First-principles data

Task: estimate the HISS result for Ga on the Si site (3-fold site) in LaPtSi₂ in C2/c, monoclinic (on 1 of 16 sublattice sites).
Answer: density of electronic states g(E) within roughly 0.4 eV on either side of the Fermi level 0.294 states/eV per atom

Task: estimate the r2SCAN+rVV10 result for MnRh6SiAs3 in P-6m2.
Answer: density of electronic states g(E) within roughly 0.4 eV on either side of the Fermi level 0.436 states/eV per atom, spin polarisation near the Fermi level -8.37 % and maximum site-projected spin moment 4.497 μB

Task: estimate the r2SCAN+SOC result for the (110) face of V₂MoPd in P4/mmm, tetragonal (film thickness 10.8 Å).
Answer: surface energy 2.29 J/m^2

Q: What does HLE17 give for Cu₂HfSe₃ in P2₁/m, monoclinic (remark: doubtful)?
A: The harmonic mean of the directional hole effective masses is 0.876 m₀.

Q: What does r2SCAN+D3(BJ)-ATM give for P on the Si site in ordered Li₂MgSi₀.₅Ge₀.₅ in Cmm2, orthorhombic (on 1 of 4 sublattice sites) (remark: doubtful: the moment doesn't fit the electron count, so bands are partly filled on this k-mesh)?
A: The total spin magnetic moment of the cell is 0.778 μB and the maximum site-projected spin moment is 0.031 μB.

Q: What does B3LYP give for P on the Sb site (next to 4 Al) in ordered In₀.₄Al₀.₆As₀.₆Sb₀.₄ in Imm2, orthorhombic (on 1 of 10 sublattice sites)?
A: The calculated widest band gap in the vicinity of the Fermi level is 1.482 eV and the calculated HOMO-LUMO gap is 1.482 eV.

Q: What does HISS give for the (110) face of ZrTi₂C₃ in I4/mmm, tetragonal (film thickness 6.7 Å)?
A: The density of electronic states g(E) within roughly 0.2 eV on either side of the Fermi level is 0.103 states/eV per atom.

Q: What does HSE06 give for the (100) surface of CoNi2Au3Sn6 in C2/m (19.0 Å film)?
A: The work function Φ is 4.60 eV.

In the lab, BeS (F-43m) shows a band gap of 5.5 eV.
Q: What does MGGAC give for B3 BeS?
A: The calculated widest band gap in the vicinity of the Fermi level is 4.115 eV and the calculated HOMO-LUMO gap is 4.115 eV.

Q: What does LDA give for the (112̄0) face of RbZnP in P6₃/mmc, hexagonal (film thickness 4.1 Å) (remark: doubtful: it includes the strain energy of another functional's geometry)?
A: The surface energy is 0.60 J/m^2.

Task: estimate the HISS result for Ti₄N in Pm3̄m, cubic.
Answer: density of electronic states g(E) within roughly 0.4 eV on either side of the Fermi level 0.672 states/eV per atom

Task: estimate the HSE06 result for the (010) face of ordered In₀.₄Al₀.₆P₀.₆As₀.₄ in Cm, monoclinic (film thickness 8.1 Å).
Answer: surface energy 0.74 J/m^2

Task: estimate the GGA-PBEsol result for the (112̄0) face of Al₃BN₂P₂ in P3m1, trigonal (film thickness 4.9 Å).
Answer: ionization energy 5.33 eV

Q: What does HSE06 give for the (100) face of BaSO₄ in Pnma, orthorhombic (film thickness 13.3 Å)?
A: The average nearest-neighbor distance is 1.678 angstrom, the film thickness (nucleus to nucleus) is 11.71 angstrom and the separation of the closest pair of atoms is 1.452 angstrom.

Task: estimate the HISS result for the (100) face of MgGaNO in Pca2₁, orthorhombic (film thickness 8.4 Å).
Answer: calculated band-gap energy 3.52 eV

Q: What does AM05 give for MnFeGa12 in Amm2?
A: The density of electronic states g(E) within roughly 0.4 eV on either side of the Fermi level is 0.385 states/eV per atom.

Task: estimate the HSE06 result for a neutral Al-on-Ti antisite (14-fold site) in Ti6Al2P in P-62m (54-atom cell, from the pure elements) (remark: doubtful: it includes the strain energy of another functional's geometry).
Answer: E_f 0.39 eV

Task: estimate the r2SCAN+D3(BJ) result for a neutral Se-on-Pt antisite (site 3 of 3) in SnPt3Se8 in P2/m (24-atom cell).
Answer: avg. 1NN radial relaxation around the defect (+ outward, − inward) 0.143 angstrom and maximum host-atom displacement 0.148 angstrom

Q: What does HSE06 give for P on the O site (6-fold site) in orthorhombic La₂CoO₄ (on 1 of 16 sublattice sites) (remark: doubtful)?
A: The total spin magnetic moment of the cell is 9 μB.

Q: What does rSCAN give for Ta2TiCr3P3 in Amm2 (remark: doubtful: it includes the strain energy of another functional's geometry)?
A: The ΔHf is -0.78 eV per atom.

Task: estimate the HSE12s result for the (110) surface of TaW2Mo in P4mm (9.0 Å film).
Answer: work function Φ 4.75 eV

Q: What does LDA give for Au on the Cu site in Nb₂Ni₉Cu in P4/mmm, tetragonal (on 1 of 4 sublattice sites) (remark: doubtful: it includes the strain energy of another functional's geometry)?
A: The ΔE_sub is 0.24 eV.

Q: What does GGA-PBEsol give for RbCrF₆ in R3̄, rhombohedral?
A: The net magnetic moment μ is 0.12 Bohr magnetons per atom.

Task: estimate the MACE-MPA-0 (machine-learned potential) result for the (001) face of ScZrCoSi₂ in C2/m, monoclinic (film thickness 8.2 Å).
Answer: surface energy 1.89 J/m^2

Q: What does optB88-vdW give for full-Heusler TiRu₂Si (remark: doubtful: it includes the strain energy of another functional's geometry)?
A: The ΔHf is -0.80 eV per atom.

Task: estimate the r2SCAN+D3(BJ)-ATM result for MgPtZn in F4̄3m, cubic (remark: doubtful).
Answer: density of electronic states g(E) within roughly 0.4 eV on either side of the Fermi level 0.326 states/eV per atom

Task: estimate the HSE06 result for the (112̄0) face of ordered AlP₀.₅As₀.₂₅Sb₀.₂₅ in P3m1, trigonal (film thickness 8.0 Å).
Answer: calculated band-gap energy 1.88 eV

Task: estimate the r²SCAN result for In on the Ga site (site 1 of 3) in Mg₂CuGa₈ in Cmmm, orthorhombic (on 1 of 24 sublattice sites).
Answer: ΔE_sub 0.10 eV

Task: estimate the LDA result for Ge on the Pb site (site 4 of 4) in Pb₄SnS₃Se₂ in Imm2, orthorhombic (on 1 of 12 sublattice sites).
Answer: ΔE_sub 0.75 eV

Q: What does HSE06 give for ordered Si₀.₂₅Ge₀.₇₅O₂ in P4̄, tetragonal?
A: The median of the energy distribution of optical transitions is 13.62 eV and the mixing enthalpy with respect to I4̄2d SiO₂ and I4̄2d GeO₂ is 7.960 meV per atom.

Task: estimate the GGA-PBEsol result for a neutral B vacancy defect in Zr₂Co₆B in Fm3̄m, cubic (relative to the pure elements, supercell of 36 atoms).
Answer: E_f 2.56 eV

Task: estimate the r²SCAN result for a nanosheet of CoC₄N₂H₄Cl₂.
Answer: unit-cell edge length a 3.537 angstrom, cell parameter along the b axis 7.014 angstrom and out-of-plane distance between the outermost atoms 4.120 angstrom